Within r2SCAN+U, CoI2O8 (Ama2) is found to have a shear modulus μ of 23 GPa and a Young's modulus E of 61 GPa.
Within derived from r2SCAN and from the RPA on formation and cohesion (on r2SCAN's orbitals), CaIn2 (Imma, No. 74) is found to have an abs(ΔEf(RPA) − ΔEf(DFT)) of 0.14 eV atom⁻¹.
Ti6VTc3O20 (I4_1md, No. 109) was studied in r2SCAN+U, where its energy of the lowest non-altermagnetic order relative to the lowest altermagnetic order equals -9.8 meV per magnetic atom.
Cs4AuInSn3 (P1) was studied in HSEsol, where its net spin moment equals 0.00 Bohr magnetons per atom.
Within r2SCAN, Y2RuO5 (C2/c, No. 15) is found to have a max. atomic moment of 1.08 μB, a Js of 0.00 T and an energetic preference for ferromagnetism over the lowest-lying alternative ordering of -27 meV per magnetic atom.
AgScMoO5 (Cmce) was studied in r2SCAN, where its enthalpy of formation equals -2.29 eV atom⁻¹.
SrNd2ZnO5 (Pna2_1, No. 33) (ISPIN = 1) was studied in r2SCAN, where its mean atomic volume equals 14.7 A^3/atom.
Mo4Ir5Ge (P2_1, No. 4) was studied in r2SCAN, where its theoretical density equals 15.76 g cm⁻³, its energy relative to competing phases equals 44 meV atom⁻¹, its atomization energy per atom equals 6.50 eV atom⁻¹ and its N(EF) equals 0.60 per eV per atom.